Task: estimate the HSE result for melilite-type Ba2MgGe2O7.
Answer: calculated smallest direct gap 5.66 eV

Q: What does HSE give for ZnAlSbTe (R3m, #160)?
A: The calculated smallest direct gap is 2.01 eV and the bandgap calculated with spin–orbit coupling (SOC) is 1.77 eV.

Q: What does HSE give for MgFeGaO4 (magnesium iron gallium oxide) (Imma, #74)?
A: The calculated smallest direct gap is 3.46 eV, the density is 4.92 g/cc and the decomposition energy (negative if stable) is 16 meV/atom.

Q: What does r²SCAN give for ordered Mg0.8Zn0.2O (I4/m, #87)?
A: The calculated smallest direct gap is 4.79 eV.